We ran r²SCAN-D4//ωB97X-D3(BJ) on SbClBr → SbCl + Br (gas phase) (remark: not checked against measurements) and found that its BDE(0 K) is 2.78 eV.